Relaxed structures from a DFT study of an O vacancy near the interface of Al2O3 on Si(001)

They can include metastable forms and reference structures, such as a clean host or a free molecule. Learned potentials proposed many of the starting structures, and made any amorphous part.

A reaction's end (Al54H4O92Si104), relaxed in HSE06:
254
Lattice="10.8885 0 0 0 10.8885 0 0.0498 0.3116 31.9149" pbc="T T T"
O 1.441 4.244 0.079
O 4.019 7.098 0.136
Si 0.226 5.294 0.542
Si 5.096 5.928 0.538
Si 5.999 10.427 0.516
Si 8.368 2.583 0.564
Si 10.688 0.451 0.692
Si 2.552 3.189 0.72
Si 3.024 8.254 0.735
Si 7.731 8.77 0.67
Si 1.373 6.958 1.826
Si 6.865 1.338 1.853
Si 9.558 4.168 1.892
Si 6.794 6.977 1.853
Si 9.491 9.706 1.902
Si 1.422 1.554 1.979
Si 4.106 4.343 1.991
Si 4.302 9.68 2.012
Si 2.84 0.161 3.245
Si 5.517 2.844 3.159
Si 8.2 5.597 3.172
Si 0.033 8.321 3.185
Si 10.892 2.863 3.337
Si 2.709 5.662 3.32
Si 8.206 0.144 3.361
Si 5.538 8.273 3.382
Si 4.159 1.544 4.604
Si 6.858 4.22 4.551
Si 9.558 6.963 4.567
Si 1.421 9.678 4.558
Si 9.567 1.506 4.694
Si 1.386 4.251 4.651
Si 4.107 6.962 4.681
Si 6.882 9.646 4.712
Si 0.079 0.132 5.966
Si 5.495 0.166 5.99
Si 2.777 2.882 5.969
Si 8.198 2.898 5.984
Si 0.026 5.621 5.974
Si 5.498 5.566 5.951
Si 2.754 8.344 5.985
Si 8.251 8.29 6.016
Si 1.423 1.504 7.331
Si 4.143 4.231 7.324
Si 9.569 4.251 7.339
Si 6.856 6.926 7.334
Si 1.407 6.971 7.339
Si 4.123 9.69 7.342
Si 9.618 9.672 7.339
Si 6.859 1.525 7.353
Si 2.768 0.147 8.705
Si 8.25 0.152 8.682
Si 0.047 2.869 8.679
Si 5.49 2.889 8.694
Si 2.792 5.6 8.674
Si 8.221 5.595 8.709
Si 0.07 8.331 8.707
Si 5.497 8.313 8.679
Si 4.138 1.513 10.03
Si 1.422 4.235 10.019
Si 9.585 6.984 10.042
Si 6.886 9.67 10.027
Si 9.588 1.51 10.076
Si 6.863 4.233 10.059
Si 4.152 6.947 10.057
Si 1.413 9.68 10.086
Si 5.543 0.179 11.352
Si 2.766 2.855 11.373
Si 8.195 2.861 11.424
Si 0.069 5.618 11.355
Si 5.553 5.62 11.428
Si 2.783 8.3 11.412
Si 8.231 8.322 11.423
Si 0.049 0.146 11.46
Si 4.182 4.185 12.678
Si 9.563 4.293 12.685
Si 4.21 9.688 12.664
Si 1.428 1.524 12.791
Si 6.85 1.488 12.819
Si 1.406 6.935 12.769
Si 6.925 6.969 12.838
Si 9.545 9.681 12.83
Si 10.867 2.944 14.031
Si 2.845 5.523 13.998
Si 2.884 11.003 14.042
Si 5.475 2.875 14.146
Si 10.906 8.282 14.145
Si 5.553 8.419 14.093
Si 8.172 0.143 14.245
Si 8.303 5.575 14.201
Si 1.454 4.196 15.344
Si 4.186 6.958 15.257
Si 1.478 9.672 15.341
Si 4.118 1.497 15.535
Si 9.534 1.64 15.477
Si 6.869 4.197 15.512
Si 9.623 6.947 15.654
Si 6.797 9.688 15.695
Si 0.5 0.602 16.38
Si 2.169 2.297 16.552
Si 5.737 5.899 16.641
Si 2.705 8.131 16.596
Si 0.537 5.814 16.737
Si 5.622 0.455 17.044
Si 8.014 2.716 16.991
Si 8.011 8.105 17.001
O 1.586 7.027 17.111
O 6.883 6.925 17.256
O 7.008 1.386 17.473
H 0.183 0.317 17.81
H 4.983 5.336 17.777
O 3.601 8.695 17.801
O 2.163 2.379 18.214
O 0.46 5.067 18.193
O 8.417 3.352 18.399
O 8.58 8.738 18.364
O 5.202 0.407 18.678
Al 1.015 3.635 19.249
Al 1.613 0.876 19.274
Al 7.042 0.851 19.349
O 1.502 10.056 19.313
Al 3.73 8.227 19.453
O 8.794 0.585 19.597
O 5.422 7.57 19.65
O 0.335 2.048 19.68
O 2.432 4.649 19.693
Al 1.122 6.045 19.771
O 5.301 4.712 19.855
O 7.903 5.59 19.865
Al 8.658 9.599 19.91
O 2.226 7.468 19.99
Al 7.794 3.76 20.059
Al 6.226 6.098 20.116
O 10.675 7.215 20.12
O 6.656 2.342 20.169
O 6.915 10.117 20.203
Al 4.41 0.209 20.335
Al 0.857 8.786 20.362
O 2.905 1.112 20.493
O 0.157 4.687 20.538
Al 9.851 1.547 20.632
Al 3.841 4.442 20.666
Al 9.118 6.604 20.732
O 4.275 9.412 20.651
O 10.165 9.624 20.814
Al 6.016 8.734 20.941
O 8.069 8.091 21.092
O 9.074 3.065 21.167
O 4.171 3.042 21.739
O 5.311 0.751 21.759
Al 5.922 2.506 21.816
O 6.108 6.577 21.846
O 10.639 0.906 22.046
O 6.938 4.049 22.025
Al 2.779 1.939 22.067
O 3.384 5.518 22.069
O 1.37 9.187 22.129
Al 10.472 4.404 22.167
O 1.512 3.174 22.341
O 9.084 5.654 22.251
Al 10.641 10.015 22.527
O 6.195 9.169 22.708
Al 4.661 6.442 22.828
Al 8.159 8.467 22.894
Al 6.616 10.967 22.913
O 7.23 1.749 22.955
Al 8.307 3.136 22.97
Al 2.17 4.657 23.045
O 0.706 5.606 23.068
Al 7.205 5.563 23.115
O 9.958 8.32 23.198
O 2.162 0.92 23.341
O 3.991 7.96 23.287
O 8.296 10.258 23.261
O 10.055 3.128 23.446
Al 2.419 8.734 23.424
Al 0.395 1.752 23.561
O 5.483 5.477 24.013
Al 10.869 6.992 23.955
O 7.622 7.158 23.963
O 10.706 10.833 24.245
O 7.955 4.345 24.309
Al 4.949 9.223 24.291
O 3.009 4.085 24.447
O 5.633 10.914 24.439
O 1.444 7.824 24.583
Al 4.813 4.047 24.732
O 3.174 9.754 24.709
Al 9.1 10.482 24.846
Al 2.182 0.443 25.108
Al 5.095 1.593 25.053
O 1.046 2.039 25.315
O 10.242 6.144 25.363
Al 8.856 5.06 25.606
O 5.697 8.337 25.648
O 3.452 1.554 25.736
Al 7.377 7.686 25.66
O 8.543 9.04 25.696
Al 2.343 3.132 25.874
O 8.524 0.584 26.21
Al 1.982 8.424 26.21
O 7.708 6.098 26.445
O 1.433 10.209 26.44
O 4.475 4.333 26.528
O 5.868 1.963 26.639
O 1.841 4.894 26.566
O 9.852 4.216 26.82
O 3.46 7.431 26.761
Al 0.275 5.728 26.918
Al 3.39 5.689 27.063
Al 7.349 1.347 27.235
O 0.785 7.505 27.187
Al 5.175 8.115 27.427
Al 8.225 9.748 27.366
Al 4.724 2.857 27.706
O 7.244 8.279 27.659
Al 0.409 10.859 27.75
O 2.727 2.88 27.755
O 9.937 9.718 27.949
Al 9.667 2.981 28.015
O 7.963 2.636 28.212
Al 7.606 6.584 28.173
O 10.612 1.519 28.344
O 5.653 6.548 28.273
O 7.068 10.861 28.27
O 4.687 9.419 28.405
Al 10.633 8.129 28.485
O 9.422 6.892 28.55
O 0.501 5.218 28.681
O 4.42 1.352 28.828
Al 1.901 4.192 28.857
O 3.306 5.283 28.854
O 1.788 10.943 28.946
Al 2.695 1.542 28.973
O 5.598 3.775 28.986
Al 5.45 10.748 29.148
O 7.96 5.219 29.293
Al 4.992 5.401 29.42
Al 7.28 3.638 29.552
Al 9.808 5.41 29.628
O 9.903 3.512 29.699
O 1.64 2.702 29.906
O 0.554 8.595 29.879
Al 10.853 2.076 30.185
Al 1.391 9.945 30.387
O 5.705 10.905 30.867
O 0.389 0.438 31.047
O 5.511 5.577 31.038
O 7.536 3.181 31.179
O 10.295 6.006 31.178
H 8.207 8.706 31.205
O 2.592 9.61 31.527
H 3.404 2.87 31.554
O 9.783 1.993 31.902
